Computed values

Crystal & Symmetry & Case & experiment & Theory & Remark & Result \\
\hline
Zr$_6$ZnBi$_2$ & #189 & - & - & PBEsol & - & atomic volume 22.0 Å3/atom \\
CoHfF$_6$ & #148 & - & - & WC & - & average DOS within approximately ±0.2 eV of the Fermi level 0.946 states/eV per atom; spin polarisation in the vicinity of the Fermi level -100 %; maximum local spin moment 2.644 μ_B \\
Rb$_2$CaMgSb$_2$ & #115 & - & - & r2SCAN & - & atomic volume 37.5 Å3/atom \\
Ti$_2$PBi & #194 & - & - & LDA & - & formation energy from the elements -0.88 eV per atom \\
SrPbH2O2ClBr & P3m1 & - & - & HSE06 & - & lattice parameter a 4.200 Å; cell length c 10.30 Å; mass per unit volume 4.686 g/cc; mean NN distance 1.829 Å; distance from lead to the closest atom in its first coordination shell 2.516 Å; longest Pb bond length in the first coordination shell 2.516 Å \\
PNO$_2$F$_6$ & #12 & +2% biaxial strain in the (001) plane & - & BLYP+D3(BJ) & - & atomic volume 11.4 Å3/atom \\
fcc Fe & #225 & - & ordered moment = 0.7 μB (fcc, for Fe, metastable fcc phase) & MS2 & doubtful: the cell isn't fully relaxed & average DOS within approximately ±0.2 eV of the Fermi level 1.993 states/eV per atom; Fermi-surface average of v$_F$ 2.448 10⁵ m/s; spin polarisation in the vicinity of the Fermi level 0.40 %; maximum local spin moment 2.055 μ_B \\
Ba$_2$Ag$_4$InSn$_3$ & #115 & - & - & HSE06 & - & atomic volume 27.0 Å3/atom \\
VWZn & #156 & -1% biaxial strain in the (11-20) plane & - & r2SCAN & - & atomic volume 14.2 Å3/atom \\
TiMoNiGa$_5$ & #25 & - & - & WC & - & average DOS within approximately ±0.2 eV of the Fermi level 0.642 states/eV per atom \\
InP & P63/mmc & - & - & AM05 & - & average DOS within approximately ±0.2 eV of the Fermi level 0.356 states/eV per atom; Fermi-surface average of v$_F$ 6.580 10⁵ m/s \\
BaSr$_3$Au$_4$Sn$_4$ & #12 & - & - & WC & doubtful: it includes the strain energy of another functional's geometry & formation energy from the elements -0.72 eV per atom \\